First-principles data

At the an optimally tuned hybrid (PBE-based, with a spin-orbit correction) level, orthorhombic AgCdInSe3 (space group C2221, #20) shows a calculated E_g,dir − E_g,fund (OT hybrid functional) of 0.00 eV.
According to an optimally tuned hybrid (PBE-based, with a spin-orbit correction), trigonal MgZn2P2 (space group P-3m1, #164) has a calculated E_g,dir − E_g,fund (OT hybrid functional) of 0.90 eV.
At the an optimally tuned hybrid (PBE-based, with a spin-orbit correction) level, orthorhombic LaOS (space group Cmce, #64) shows a calculated E_g,dir − E_g,fund (OT hybrid functional) of 0.59 eV.
According to an optimally tuned hybrid (PBE-based, with a spin-orbit correction), monoclinic ZnC3O3N5H5 (space group Cc, #9) has a calculated E_g,dir − E_g,fund (OT hybrid functional) of 0.06 eV.
At the an optimally tuned hybrid (PBE-based, with a spin-orbit correction) level, hexagonal Ba2Mg2CuP3 (space group P63/mmc, #194) shows a calculated E_g,dir − E_g,fund (OT hybrid functional) of 0.58 eV.
At the an optimally tuned hybrid (PBE-based, with a spin-orbit correction) level, rhombohedral Ba3Lu4O9 (space group R3, #146) shows a calculated E_g,dir − E_g,fund (OT hybrid functional) of 0.00 eV.
At the an optimally tuned hybrid (PBE-based) level, wurtzite AlN shows a calculated E_g,dir − E_g,fund (OT hybrid functional) of 0.00 eV, a tuned fraction of short-range exact exchange of 30.1 % and a spread of the Wannier function used for tuning of 1.29 Å².
According to an optimally tuned hybrid (PBE-based, with a spin-orbit correction), rutile-type ZrO2 has a calculated E_g,dir − E_g,fund (OT hybrid functional) of 0.03 eV.
At the an optimally tuned hybrid (PBE-based, with a spin-orbit correction) level, tetragonal ZrOTe (space group P4/nmm, #129) shows a calculated E_g,dir − E_g,fund (OT hybrid functional) of 0.19 eV.
According to an optimally tuned hybrid (PBE-based), Sm2Ti2O7 (space group Fd-3m) (remark: 4f levels left out) has a calculated E_g,dir − E_g,fund (OT hybrid functional) of 0.00 eV, a tuned fraction of short-range exact exchange of 22.5 % and a spread of the Wannier function used for tuning of 1.25 Å².
According to an optimally tuned hybrid (PBE-based, with a spin-orbit correction), orthorhombic Ag3AsSe4 (space group Pmn21, #31) has a calculated E_g,dir − E_g,fund (OT hybrid functional) of 0.02 eV.
According to an optimally tuned hybrid (PBE-based, with a spin-orbit correction), orthorhombic BaY2O4 (space group Pnma, #62) has a calculated E_g,dir − E_g,fund (OT hybrid functional) of 0.00 eV.
At the an optimally tuned hybrid (PBE-based, with a spin-orbit correction) level, cubic CuSc5S8 (space group F-43m, #216) shows a calculated E_g,dir − E_g,fund (OT hybrid functional) of 0.00 eV.
According to an optimally tuned hybrid (PBE-based, with a spin-orbit correction), orthorhombic La2ZnO4 (space group Pnma, #62) has a calculated E_g,dir − E_g,fund (OT hybrid functional) of 0.03 eV.
At the an optimally tuned hybrid (PBE-based, with a spin-orbit correction) level, tetragonal CuZn2GaTe4 (space group I-42m, #121) shows a calculated E_g,dir − E_g,fund (OT hybrid functional) of 0.00 eV.
According to an optimally tuned hybrid (PBE-based), hexagonal NdHBr2 (space group P63/mmc, #194) (remark: 4f levels left out) has a calculated E_g,dir − E_g,fund (OT hybrid functional) of 0.05 eV, a tuned fraction of short-range exact exchange of 32.6 % and a spread of the Wannier function used for tuning of 2.17 Å².
At the an optimally tuned hybrid (PBE-based, with a spin-orbit correction) level, monoclinic AgAuO2 (space group P21/c, #14) shows a calculated E_g,dir − E_g,fund (OT hybrid functional) of 0.27 eV.
According to an optimally tuned hybrid (PBE-based, with a spin-orbit correction), hexagonal Y3CuGeSe7 (space group P63, #173) has a calculated E_g,dir − E_g,fund (OT hybrid functional) of 0.01 eV.
According to an optimally tuned hybrid (PBE-based, with a spin-orbit correction), wurtzite-derived Mg2SbN3 (space group Cmc21) has a calculated E_g,dir − E_g,fund (OT hybrid functional) of 0.00 eV.
At the an optimally tuned hybrid (PBE-based) level, cubic Mg2Si shows a calculated E_g,dir − E_g,fund (OT hybrid functional) of 1.90 eV, a tuned fraction of short-range exact exchange of 15.7 % and a spread of the Wannier function used for tuning of 4.76 Å².
According to an optimally tuned hybrid (PBE-based, with a spin-orbit correction), cubic pyrochlore Cd2Nb2O7 has a calculated E_g,dir − E_g,fund (OT hybrid functional) of 0.46 eV.
According to an optimally tuned hybrid (PBE-based, with a spin-orbit correction), monoclinic GeSi2O6 (space group C2/c, #15) has a calculated E_g,dir − E_g,fund (OT hybrid functional) of 0.10 eV.
According to an optimally tuned hybrid (PBE-based), rhombohedral CaC2O2N2 (space group R3c, #161) has a calculated E_g,dir − E_g,fund (OT hybrid functional) of 0.03 eV, a tuned fraction of short-range exact exchange of 31.2 % and a spread of the Wannier function used for tuning of 3.71 Å².
At the an optimally tuned hybrid (PBE-based, with a spin-orbit correction) level, ZnAl2GeN4 (space group Pmn21) shows a calculated E_g,dir − E_g,fund (OT hybrid functional) of 0.00 eV.
At the an optimally tuned hybrid (PBE-based) level, hexagonal Sm3CuGeS7 (space group P63, #173) (remark: 4f levels left out) shows a calculated E_g,dir − E_g,fund (OT hybrid functional) of 0.27 eV, a tuned fraction of short-range exact exchange of 27.5 % and a spread of the Wannier function used for tuning of 2.52 Å².
According to an optimally tuned hybrid (PBE-based, with a spin-orbit correction), orthorhombic KCu2TaS4 (space group Ama2, #40) has a calculated E_g,dir − E_g,fund (OT hybrid functional) of 0.03 eV.
According to an optimally tuned hybrid (PBE-based, with a spin-orbit correction), tetragonal K3Ag9Sb4S12 (space group I-4, #82) has a calculated E_g,dir − E_g,fund (OT hybrid functional) of 0.08 eV.
At the an optimally tuned hybrid (PBE-based, with a spin-orbit correction) level, monoclinic Te2O5 (space group P21, #4) shows a calculated E_g,dir − E_g,fund (OT hybrid functional) of 0.21 eV.
According to an optimally tuned hybrid (PBE-based, with a spin-orbit correction), monoclinic Ga2Al4O9 (space group C2/m, #12) has a calculated E_g,dir − E_g,fund (OT hybrid functional) of 0.09 eV.
At the an optimally tuned hybrid (PBE-based) level, tetragonal BeCN2 (space group I-4m2, #119) shows a calculated E_g,dir − E_g,fund (OT hybrid functional) of 0.53 eV, a tuned fraction of short-range exact exchange of 33.8 % and a spread of the Wannier function used for tuning of 1.14 Å².
According to an optimally tuned hybrid (PBE-based, with a spin-orbit correction), orthorhombic Al5As3Se3 (space group Pmm2, #25) has a calculated E_g,dir − E_g,fund (OT hybrid functional) of 0.00 eV.
At the an optimally tuned hybrid (PBE-based, with a spin-orbit correction) level, CdZn4O5 (space group I-4m2) shows a calculated E_g,dir − E_g,fund (OT hybrid functional) of 0.00 eV.